Simulation summary

crystal, space group, functional, DOS near EF (about ±0.4 eV) [states/eV per atom]
rock-salt HgTe, "Fm-3m, No. 225", PBE, 0.472